Calculated properties

Compound & Symmetry & Method & Result \\
\hline
Zn2ZrO4 & Imma & vdW-DF3-opt2 & harmonic average of the effective mass of holes over crystal directions 1.413 mₑ \\
distrontium cuprate & No. 71 & HSE12 & density of states within about 0.2 eV of the Fermi energy 0.079 states/eV per atom \\